| compound | symmetry | functional | lowest principal piezoelectric d coefficient (E ∥ polar axis) [pC/N] | k²_max (thickness-shear mode) [%] | largest thin-film transverse piezoelectric coefficient e31,f [C/m²] | largest ratio of the squared effective piezoelectric coefficient e31,f to the absolute permittivity [GPa] |
|---|---|---|---|---|---|---|
| Al3GeMgN5 | P2_1, No. 4 | PBEsol | -2.9 | 7.3 | 1.09 | 12.9 |
| Ca2Nb2O7 | Pna21 | r²SCAN | -10.0 | 29.3 | 6.63 | 41.9 |
| Na3O4P | Pmn2_1, No. 31 | PBEsol | -7.5 | 14.1 | 0.56 | 6.5 |
| BaO4SiZn | Pna2_1, No. 33 | r²SCAN | -2.5 | 1.8 | 0.27 | 0.8 |
| BaHfK7Nb7O24 | R3m, No. 160 | r²SCAN | 4.0 | 55.8 | 5.12 | 45.2 |
| NaBa4Sc2B8O18Cl3 | P42nm | r²SCAN | -3.2 | 4.5 | 0.39 | 1.8 |
| LiCaPO4 | P63 | r²SCAN | -1.1 | 0.6 | 0.37 | 1.6 |
| Ba7HfTi6O21 | R3 | r²SCAN | 5.2 | 64.3 | 8.04 | 69.0 |
| ordered Cd0.5Zn0.5O | Pmn2_1, No. 31 | r²SCAN | -22.9 | 40.5 | 2.63 | 47.8 |